Simulation summary

Within PET-OMat-S (machine-learned potential), Y3Au2Cu3 (P-62m, hexagonal) is found to have an arithmetic mean of the Voigt and Reuss shear moduli of 29.03 GPa, an E_VRH of 77.56 GPa, an elastic tensor component C11 of 112.2 GPa, an elastic tensor component C12 of 57.74 GPa, an elastic tensor component C13 of 63.68 GPa and an elastic tensor component C33 of 116.0 GPa.